trigonal Cd2SnS2Se (P3m1) was studied in PET-OMat-S (machine-learned potential), where its polycrystalline shear modulus in the Voigt-Reuss-Hill approximation equals 24.26 GPa, its Hill Young's modulus EH equals 63.84 GPa, its stiffness matrix element C11 equals 87.75 GPa, its stiffness matrix element C12 equals 43.46 GPa, its stiffness matrix element C13 equals 40.92 GPa and its stiffness matrix element C33 equals 93.18 GPa.
rhombohedral SbAlSe3 (R3m) was studied in MACE-MPA-0+D3(BJ) (machine-learned potential), where its lowest Γ-point phonon frequency excluding acoustic modes (imaginary reported as negative) equals 56.06 1/cm.
Within AM05, CrAs2 (C2/m) (+4.5% uniaxial strain along [001]) is found to have a density of states within about 0.2 eV of the Fermi energy of 0.364 states/eV per atom, an elastic strain energy of 20.86 meV atom⁻¹ and a uniaxial stress (+ tensile, − compressive) of 10.01 GPa.
hexagonal BaCd3Se4 (P6_3/mmc) was studied in DFT-r2SCAN, where its volume per atom equals 25.7 Å³ per atom.
Within DFT-HSE06, monoclinic MgLa2TiO6 (C2/m) is found to have a ΔHf of -3.40 eV atom⁻¹.
Within DFT-HSE06, orthorhombic Rb2TlI3 (Immm) (biaxial ε∥ = -1.5%, (001) plane) is found to have a calculated Eg^dir of 4.217 eV, an elastic strain energy of 1.360 meV atom⁻¹ and a mean in-plane stress σ∥ (positive = tensile) of -0.304 GPa.
orthorhombic In3TiAl2Sb6 (Pmm2) was studied in DFT-PBEsol, where its ΔHf equals 0.00 eV atom⁻¹.
Ag2TiCrS4 (P2/m) was studied in SCAN (remark: doubtful: it includes the strain energy of another functional's geometry), where its ΔHf equals -0.91 eV atom⁻¹.